According to GGA-PBEsol, Sr2MgReO6 (Fm-3m) has a largest atomic spin magnetic moment of 0.052 μ_B.